Calculated properties

| crystal | functional | remark | reaction energy with each species adsorbed separately [eV] |
|---|---|---|---|
| MoO2F(a) → MoOF(a) + O(a) on the Mo(110) facet | rev-vdW-DF2 | this method puts whole depositions too far uphill | -0.43 |